DFT results

The Pb(Sb) defect in A15 V₃Sb (sublattice concentration 1/8) was studied in PBEsol, where its substitution energy equals 1.81 eV.
Within r2SCAN, the neutral Vac(K) defect in AlKRbF₅ (Pmmm, no. 47) (32-site supercell, all Δμ = 0 relative to the elemental phases) is found to have a defect formation energy of 7.33 eV.
Within SOGGA, the neutral Cdᵢ defect in Al₆Cd₄O₁₂Te (I-43m, no. 217) (46-site supercell, all Δμ = 0 relative to the elemental phases) (remark: doubtful: it includes the strain energy of another functional's geometry) is found to have a defect formation energy of 1.99 eV.
Within HSE06, GaRb₄I₅(110) (I4, no. 79) (15.9 Å thin film) is found to have a calculated smallest direct gap of 4.039 eV.
Within r2SCAN, the Si(Bi) defect (site 2 of 2) in Bi₂PdSrO₆ (R3, no. 146) (sublattice concentration 1/8) is found to have a substitution energy of -2.51 eV.
Within HSEsol, the (111) facet of cubic rubidium hexaiodopalladate(IV) (6.4 Å thin film) is found to have a calculated band gap of 1.11 eV.
Ga₅AgMg₄(110) (P4/mmm, no. 123) (4.2 Å thin film) was studied in r2SCAN (remark: doubtful), where its work function equals 3.70 eV.
Within HSE06, CoIr (P-3m1, no. 164) is found to have a density of states within about 0.2 eV of the Fermi level of 0.559 states/eV per atom, a spin polarisation near the Fermi level of 13.08 % and a largest spin moment on one atom of 2.252 μB.
The Hg(Au) defect in Bi₃AuCa₄ (P4/mmm, no. 123) (sublattice concentration 1/4) was studied in PBEsol, where its density of states within about 0.4 eV of the Fermi level equals 0.364 states/eV per atom.
Within HSE06, N substituting for O (4-fold site) in BaCaRu2O8 (P-1) (1 in 24) is found to have a calculated widest gap near the Fermi level of 1.953 eV, a calculated gap between filled and empty levels of 1.953 eV, a net spin moment of the cell of 11 μB and a largest spin moment on one atom of 0.945 μB.
Ga substituting for B in CuBSSe (I212121) (1 in 10) was studied in HSE06 (remark: doubtful: it includes the strain energy of another functional's geometry), where its substitution energy equals -0.87 eV.
NiCaO₃(11-20) (R-3c, no. 167) (10.6 Å thin film) was studied in BEEF-vdW (remark: doubtful: it includes the strain energy of another functional's geometry), where its surface energy equals 0.86 J/m².